Simulation summary

[PBEsol on HSE06 geometries] hafnium zirconium oxide HfZrO₄ [Pc], Si_Hf–W_Hf center, polar orthorhombic phase, Hf and Zr in alternate (001) planes, charge +1, spin 1/2, about C1 symmetry, nucleus: Zr with 7 O at 2.05 to 2.26 Å, 3.38 Å from the atom with the most spin (remark: hardly checked against measurements for such a metal; the isotropic part is numerically unsure by about 3 MHz; the isotropic part lacks core polarization): ⁹¹Zr isotropic hyperfine coupling constant = -21.4 MHz
[PBEsol on HSE06 geometries] monoclinic ZrO2 [P21/c], Cd on Zr's site, charge -1, spin 1/2, about C1 symmetry, nucleus: Zr with 7 O at 1.99 to 2.32 Å, 4.71 Å from the atom with the most spin (remark: this charge is never the stable one; the isotropic part is numerically unsure by about 3 MHz; the isotropic part lacks core polarization): ⁹¹Zr isotropic hyperfine coupling constant = -11.2 MHz
[PBEsol on HSE06 geometries] zircon (ZrSiO₄), La_Zr–v_O center, charge 0, spin 1/2, about Cs symmetry, nucleus: Zr with 7 O at 2.06 to 2.26 Å, 3.17 Å from the atom with the most spin (remark: this charge is never the stable one; the isotropic part is numerically unsure by about 3 MHz; the isotropic part lacks core polarization): ⁹¹Zr isotropic hyperfine coupling constant = 3.14 MHz